## fluorine-modified monoclinic HfO$_2$($\bar{1}$11) (formerly bare, O substituted by 2 F, 10.7 per nm²), recoil ejection of HfF5 from the surface, kick along the outward normal to the group HfF5 as a whole with ligands that it shared with its neighbours, which has 2 Hf-F and 3 F-Hf bonds to the surface and whose Hf lies 1.89 Å below the highest atom, 1.31 nm² cell at 0 K
r2SCAN molecular dynamics results
remark: not checked against measurements; may be off, as the trajectory didn't conserve energy well
estimated outward kinetic energy E$_k$ retained by HfF$_4$ after ejection by a recoil of 8.789 eV: 0.62 eV